First-principles data

formula, space group, system, theory, result
(001)-oriented K2NbCl2Br4 surface, #12, 11.8 Å thick film, r2SCAN, DOS near E_F (about ±0.2 eV) 1.112 states/eV per atom
In4PAsSb2, #38, "Te atom occupying an As lattice site, 1 out of 4", PBEsol, computed E_gap (HOMO-LUMO) 0.000 eV
Mg3ZrCu8, #156, -, PBEsol, DOS near E_F (about ±0.4 eV) 0.430 states/eV per atom
(11-20)-oriented CsKCd2P2 surface, #164, 8.8 Å thick film, TPSS, electron affinity (EA) 2.27 eV